DFT results

ordered Hf0.25Ti0.75O2 (No. 8) (-1.5% (100) biaxial strain) was studied in GGA-PBE (remark: doubtful), where its conduction-band effective mass equals 2.26 m0.
AlGaAs2 (P4/mmm) was studied in PBE+D3, where its K_0 equals 80 GPa.